Compound & Symmetry & Case & Theory & Remark & Result \\
\hline
Co3NiAl2 & Cm & - & EAM (force field) & doubtful: it relaxed to a cell whose proportions differ from the given one's by over 8% & atomic volume 12.7 A^3/atom \\
InCuIrTi & F-43m, cubic & +1.6% biaxial strain in the (111) plane & SCAN & - & theoretical E_gap 0.00 eV \\
C12H10I2CdN2O4 & P-1, triclinic & - & DD-RSH-CAM & - & theoretical E_gap 4.19 eV \\
Ni9Pt2Co & P4/mmm, tetragonal & -1.6% uniaxial strain along [100] & DFT-PBEsol & - & magnetization M 0.67 Bohr magnetons per atom \\
In5As3S3 & Pmm2, orthorhombic & - & B1WC & - & strong-absorption onset (α = 10 μm⁻¹) 2.622 eV; optical reflectivity at a wavelength of 589 nm 26.18 %; n at 589 nm 3.065; extinction coefficient k at 589 nm 0.290; n at 193 nm 1.797; extinction coefficient k at 193 nm 2.097 \\
Li4BaSb2 & R-3m, rhombohedral & - & PET-MAD-S 1.6 (machine-learned potential) & without LO-TO splitting & highest optical phonon frequency at Γ 364 cm-1 \\
K2NaTa3O9 & P-3m1 & - & TPSS & - & theoretical E_gap 2.28 eV \\
In3Ni2Co & P-3m1, trigonal & - & DFT-PBEsol & - & atomic volume 14.8 A^3/atom \\